{"formula": "La₁₀Pb₃I₄", "sg": "P31m, trigonal", "xc": "DFT-r2SCAN", "net magnetization [Bohr magnetons per atom]": 0.00}
{"formula": "Na2CuV2F14", "sg": "P21/c", "xc": "r2SCAN+U+rVV10", "remark": "the magnetic order is undecided", "net magnetization [Bohr magnetons per atom]": 0.05}
{"formula": "Na₂LiSiH₇", "sg": "C2/m, monoclinic", "xc": "DFT-r2SCAN", "net magnetization [Bohr magnetons per atom]": 0.00}
{"formula": "BaHgTe", "sg": "P4/nmm, tetragonal", "xc": "DFT-PBE", "net magnetization [Bohr magnetons per atom]": 0.00}
{"formula": "Cs₉Ni₈O₁₇", "sg": "P1, triclinic", "xc": "DFT-r2SCAN", "remark": "the magnetic order is undecided", "net magnetization [Bohr magnetons per atom]": 0.21}
{"formula": "MnO", "sg": "Cccm, orthorhombic", "xc": "r2SCAN+U", "net magnetization [Bohr magnetons per atom]": 0.00}
{"formula": "RaVF₆", "sg": "R3̄m, rhombohedral", "xc": "r2SCAN+U", "remark": "the magnetic order is undecided", "net magnetization [Bohr magnetons per atom]": 0.12}
{"formula": "LiYF4", "sg": "I41/a", "xc": "r2SCAN+rVV10", "net magnetization [Bohr magnetons per atom]": 0.00}
{"formula": "Ti6PtAlN2", "sg": "Fm-3m", "xc": "DFT-r2SCAN", "net magnetization [Bohr magnetons per atom]": 0.15}
{"formula": "Sc2Nb3Si4", "sg": "Pnma", "xc": "DFT-r2SCAN", "net magnetization [Bohr magnetons per atom]": 0.00}
{"formula": "Fe5CoB2", "sg": "Amm2", "xc": "DFT-r2SCAN", "net magnetization [Bohr magnetons per atom]": 1.83}
{"formula": "CeNi₂Al₅", "sg": "Immm, orthorhombic", "xc": "DFT-PBE", "net magnetization [Bohr magnetons per atom]": 0.00}